Computed values

crystal & symmetry & system & method & result \\
\hline
AlN & - & Os dopant on an Al site, charge -1, spin 1, about C3v symmetry & DD-PBE0 on HSE06 geometries & total spin population on the Al atoms 0.20 electrons; total spin population on the N atoms 0.47 electrons; total spin population on the Os atoms 1.33 electrons \\
θ-Al2O3 & C2/m, #12 & F–F complex (F_O–F_O), charge -1, spin 1/2, on the O site with 3 Al at a mean 1.83 Å and the O site with 3 Al at a mean 1.79 Å, about C1 symmetry & PBEsol on HSE06 geometries & total spin population on the Al atoms 0.67 electrons; total spin population on the F atoms 0.04 electrons; total spin population on the O atoms 0.29 electrons \\